First-principles data

| crystal | space group | theory | result |
|---|---|---|---|
| Mn8Si2B3(001) surface | #59 | r²SCAN | DFT-r2SCAN adsorption energy of atomic hydrogen -0.86 eV; DFT-r2SCAN adsorption energy of atomic sulfur -2.63 eV; r²SCAN adsorption energy difference ΔE_H* − ΔE_S* 1.77 eV |
| PtS (platinous sulfide) | #131 | r²SCAN | magnetic moment per atom 0.00 μ_B/atom |
| GaIrO4 | #65 | r²SCAN | elongation of the equilibrium crystal shape 1.05; flatness of the Wulff polyhedron 2.01; fractional area of the dominant set of symmetry-equivalent faces on the Wulff polyhedron 47 %; Wulff-shape surface energy Σγ_hkl A_hkl/ΣA_hkl 1.242 J m⁻²; E_form (5 nm NP) -1.214 eV/atom; sphericity of the equilibrium crystal shape 0.84 |
| Ti4MoCo | #65 | r²SCAN | volume 15.6 Å³ per atom |